Computed values

r2SCAN run on hexagonal AmCl₃ (P6₃/m, no. 176), neutral interstitial Li atom, 24-atom cell (remark: doubtful) finished: degree of spin polarisation around EF = 100 %
PBEsol run on TiNbFe4 (P-3m1) (remark: doubtful) finished: volume per atom = 12.1 Å³ per atom
MACE-MPA-0 (machine-learned potential) run on tetragonal Ru₃PtGeSi₃(1 1 0) slab (P4mm, no. 99), 10.6 Å film finished: specific surface energy = 0.90 J/m²
PBEsol run on rhombohedral Sc₄PtCu₂Al (R3̄m, no. 166) finished: volume per atom = 17.4 Å³ per atom